Calculated properties

Calculations on iron in an interstitial position (Fe$_\text{i}$) in alpha-aluminium oxide [No. 167] (charge -1, spin 1/2, about C1 symmetry, nucleus: Al with 6 O at 1.84 to 1.98 Å and 1 Fe at 2.26 Å, 2.26 Å from the atom with the most spin) with PBEsol on HSE06 geometries (remark: this charge is never the stable one) yield a quadrupole coupling eQVzz/h of ²⁷Al of -8.92 MHz and a net spin on the atom (in its Voronoi cell) of 0.004 electrons.

With r²SCAN on HSE06 geometries, we obtain for As on N's site in wurtzite AlN [P63mc] (charge +1, spin 1/2, about C3v symmetry, nucleus: Al with 4 N at 1.88 to 1.90 Å, 3.61 Å from the atom with the most spin, mean of 6 alike) a quadrupole coupling eQVzz/h of ²⁷Al of -1.89 MHz and a net spin on the atom (in its Voronoi cell) of -0.001 electrons.